Calculated properties

AMSET without the carriers' screening of phonons (r2SCAN's bands fitted to HSE06's, with spin-orbit coupling) gives the scandium tin telluride Sc2SnTe4 [Pnma, no. 62] (temperature: 300, bands: hse06, carriers: holes, doping: 19) a p-type Seebeck coefficient S (10¹⁹ cm⁻³, 300 K, AMSET) of 354 μV/K, a p-type PF_max (AMSET, 300 K) of 4.6 μW/(cm K²), an AMSET best-axis power factor S²σ at optimal hole doping at 300 K of 13.1 μW/(cm K²), a p-type power factor anisotropy at 300 K (AMSET, best-axis peak over worst-axis value at the same doping) of 42.3 and a peak p-type ZT at 300 K with an assumed lattice thermal conductivity of 0.13. AMSET without the carriers' screening of phonons (r2SCAN's bands fitted to HSE06's, with spin-orbit coupling) gives beta-silver gallate (temperature: 300, bands: hse06, carriers: holes, doping: 19) a p-type Seebeck coefficient S (10¹⁹ cm⁻³, 300 K, AMSET) of 554 μV/K, a p-type PF_max (AMSET, 300 K) of 2.1 μW/(cm K²), an AMSET best-axis power factor S²σ at optimal hole doping at 300 K of 3.5 μW/(cm K²), a p-type power factor anisotropy at 300 K (AMSET, best-axis peak over worst-axis value at the same doping) of 3.1 and a peak p-type ZT at 300 K with an assumed lattice thermal conductivity of 0.06.